Computed values

compound, symmetry, theory, DOS near EF (about ±0.2 eV) [states/eV per atom]
Zr4CN3, No. 38, AM05, 0.649
PdAl2Se4, No. 111, rev-vdW-DF2, 0.688
KTlGe, P-6m2, r2SCAN+rVV10, 0.101
MgRhZn, No. 6, HISS, 0.258